Simulation summary

- SnSiO4 [C222_1]: PBE V/N 17.4 Å3/atom
- Ga4AlAs2Sb3 [R3m], V_{As}^{0} (next to 1 Al and 3 Ga), 30-atom cell: PBE (remark: doubtful) electronic density of states near the Fermi level (within about 0.4 eV) 0.155 states/eV per atom
- GeSi3 [R3m], V_{Ge}^{0}, under +1.5% of biaxial strain in the (0001) plane ({111} on the underlying cubic axes), 28-atom cell: HSE06 computed widest gap in the density of states around EF 0.621 eV, computed highest occupied to lowest unoccupied eigenvalue gap 0.000 eV
- InAs [Pa-3]: optB86b-vdW computed highest occupied to lowest unoccupied eigenvalue gap 0.000 eV
- BN [P-6m2]: rVV10 unit cell dimension a 2.520 Å, cell length c 6.597 Å, density 2.272 g/cm³, average nearest-neighbor distance 1.455 Å, mean spacing of neighbouring layers 3.299 Å [observed: a = 2.504, c = 6.674 Å (α-BN, graphite type); BN (phase not stated): density 2.3 g/cm³ (ceramic, 298 K)]
- rock-salt BaS [Fm-3m], La substituting for Ba, 25% La: r2SCAN unit cell dimension a 6.264 Å, mean dopant–neighbour distance over the 6 closest atoms 3.132 Å, volume change per atom -7.206 %
- Au3CuSn4(100) surface [C2/m], 16.1 Å film: PBE electronic density of states near the Fermi level (within about 0.2 eV) 0.443 states/eV per atom
- CdHgSSe(11-20) surface [R3m], 4.3 Å film: PBE+D3 computed band gap 1.63 eV
- W2MoS5Se, Br substituting for S (site 4 of 5) in a sheet, 1 in 15: PBE (remark: doubtful) ionization potential (IP) 4.51 eV
- GaAlP2 [R3m], neutral Al-on-Ga antisite (site 1 of 2), under -2.4% of biaxial strain in the (0001) plane ({111} on the underlying cubic axes), 32-atom cell, from the pure elements: vdW-DF-cx (remark: doubtful: it includes the strain energy of another functional's geometry) ΔEf -0.43 eV
- CdMgTe2(11-20) surface [P3m1], 6.9 Å film: PBEsol electron affinity (EA) 3.45 eV
- InGa2Sb3 [I-4m2], neutral Sb vacancy (next to 4 Ga), 30-atom cell, from the pure elements: WC (remark: doubtful: it includes the strain energy of another functional's geometry) ΔEf 2.78 eV
- Sr2HfTiO6(100) surface [I4/m], 11.3 Å film: PBE surface formation energy 1.00 J/m^2
- NaBaSrO6Cl [F-43m]: PBE (remark: doubtful) hole conductivity effective mass (directional harmonic mean) 1.816 m₀
- β-Sn(001) surface [I4_1/amd], 11.3 Å film: PBEsol electronic density of states near the Fermi level (within about 0.4 eV) 0.508 states/eV per atom
- Zr2TiNbN4 [C2/m]: PET-MAD-S 1.6 (machine-learned potential) formation energy from the elements -1.74 eV atom⁻¹